Calculated properties

1. CuTe/3C-SiC (110) stack: r2SCAN with HSE06 band edges (remark: this method failed its lab check) n-type SBH 0.33 eV, p-type SBH 1.89 eV
2. P3121 Te(10-10) on Fd-3m Si(100): r2SCAN+rVV10 shortest nearest-neighbor distance across the interface 2.52 Å, interface dipole potential step ΔV -0.23 eV
3. P63/mmc Ru (10-11)/P21/c ZrO2 (110) contact: r2SCAN+rVV10 with HSE06 band edges (remark: this method failed a lab check: a barrier's change between two metals on one substrate) n-type SBH 1.90 eV, p-type SBH 3.30 eV
4. P63/mmc MoSe2 (0001) grown on P63/mmc GaS (0001): r2SCAN+rVV10 work of separation W_sep 0.27 J/m², shortest nearest-neighbor distance across the interface 3.52 Å, interface dipole potential step ΔV 0.02 eV
5. Im-3m Ta(110) on I41/amd LuVO4(110): r2SCAN+rVV10 (remark: this method failed a lab check: work of separation) work of separation W_sep 2.23 J/m²
6. Pm-3m NbRh3 (111)/R-3m MgB9N (0001) contact: r2SCAN+rVV10 with HSE06 band edges (remark: this method failed a lab check: a barrier's change between two metals on one substrate) n-type SBH 1.26 eV, p-type SBH 1.09 eV
7. crystalline Tc on a-Al2O3: r2SCAN (remark: a learned potential made the glass; this method failed its lab check) effective work function 4.566 eV
8. YH2/F-terminated diamond (111) stack: r2SCAN with HSE06 band edges (remark: this method failed its lab check) n-type SBH 0.23 eV, p-type SBH 5.07 eV